Simulation summary

When a Cl atom (in Cl3HOTa; bonded to Ta; Cl-Ta 2.26 Å) of the adsorbed product of the step O-TaCl4* + H2O → O-TaCl3(OH)* + HCl (earlier: TaCl5 binds at O-H and loses Cl as HCl) on α-cristobalite SiO2(101) surface with 4.9 single silanol groups per nm² (surface concentration Γ = 0.61 nm⁻²) is calculated with HSE06 ΔSCF on r²SCAN+rVV10 geometries (remark: not checked against measurements; the product may have lower forms), the Cl 2p3/2 binding energy shift relative to the average over inequivalent Cl atoms bonded to Ta in gas-phase TaCl5 is -0.44 eV.